First-principles data

Cu2SnTe3 (Imm2) by r2SCAN+rVV10 → avg. Bader vol. (Cu) 16.9 Å3, avg. Bader vol. (Sn) 26.6 Å3, avg. Bader vol. (Te) 36.3 Å3
CaPb₂US₆ (P2₁/c) by r2SCAN+rVV10 → avg. Bader vol. (Ca) 13.2 Å3, avg. Bader vol. (Pb) 24.2 Å3, avg. Bader vol. (U) 17.2 Å3, avg. Bader vol. (S) 28.9 Å3
La2PdAu3Zn4 (P-4m2) by DFT (r2SCAN) → avg. Bader vol. (La) 22.7 Å3, avg. Bader vol. (Pd) 21.3 Å3, avg. Bader vol. (Au) 26.0 Å3, avg. Bader vol. (Zn) 14.8 Å3
NaCaHCl₂ (P4/nmm) by DFT (r2SCAN) → avg. Bader vol. (Na) 8.7 Å3, avg. Bader vol. (Ca) 13.5 Å3, avg. Bader vol. (H) 10.2 Å3, avg. Bader vol. (Cl) 31.5 Å3
CsZnP₃O₉ (R3) by DFT (r2SCAN) → avg. Bader vol. (Cs) 34.7 Å3, avg. Bader vol. (Zn) 8.5 Å3, avg. Bader vol. (P) 3.0 Å3, avg. Bader vol. (O) 16.6 Å3
In₄Sn₃O₁₂ (P1) by DFT (r2SCAN) → avg. Bader vol. (In) 11.7 Å3, avg. Bader vol. (Sn) 10.2 Å3, avg. Bader vol. (O) 12.8 Å3
RbSb(AsO4)2 (P-3) by DFT (r2SCAN) → avg. Bader vol. (Rb) 28.6 Å3, avg. Bader vol. (Sb) 8.6 Å3, avg. Bader vol. (As) 8.0 Å3, avg. Bader vol. (O) 16.5 Å3
Pd3AuAl4 (R3) by DFT (r2SCAN) → avg. Bader vol. (Pd) 22.2 Å3, avg. Bader vol. (Au) 24.9 Å3, avg. Bader vol. (Al) 6.7 Å3
Cu₃InO₆ (Cmmm) by DFT (r2SCAN) → avg. Bader vol. (Cu) 8.7 Å3, avg. Bader vol. (In) 11.2 Å3, avg. Bader vol. (O) 11.1 Å3
Mg₄In₃Sn₂ (P1̄) by DFT (r2SCAN) → avg. Bader vol. (Mg) 8.3 Å3, avg. Bader vol. (In) 33.2 Å3, avg. Bader vol. (Sn) 39.5 Å3
Y2CoF8 (C2/m) by r2SCAN+U → avg. Bader vol. (Y) 11.9 Å3, avg. Bader vol. (Co) 9.1 Å3, avg. Bader vol. (F) 14.0 Å3
Rb3AcO3 (Imma) by r2SCAN+rVV10 → avg. Bader vol. (Rb) 28.7 Å3, avg. Bader vol. (Ac) 26.2 Å3, avg. Bader vol. (O) 19.3 Å3
Sn₆Sb₂AsTe₃ (C2/m) by r2SCAN+rVV10 → avg. Bader vol. (Sn) 24.8 Å3, avg. Bader vol. (Sb) 32.1 Å3, avg. Bader vol. (As) 27.3 Å3, avg. Bader vol. (Te) 35.3 Å3
CoAuSe₂ (P6₃/mmc) by DFT (r2SCAN) → avg. Bader vol. (Co) 10.2 Å3, avg. Bader vol. (Au) 26.6 Å3, avg. Bader vol. (Se) 21.0 Å3
CaNiSc4O8 (R3m) by r2SCAN+U → avg. Bader vol. (Ca) 12.8 Å3, avg. Bader vol. (Ni) 9.5 Å3, avg. Bader vol. (Sc) 8.9 Å3, avg. Bader vol. (O) 14.7 Å3
K2InVCl6 (P-1) by r2SCAN+U+rVV10 → avg. Bader vol. (K) 22.4 Å3, avg. Bader vol. (In) 28.2 Å3, avg. Bader vol. (V) 9.5 Å3, avg. Bader vol. (Cl) 31.8 Å3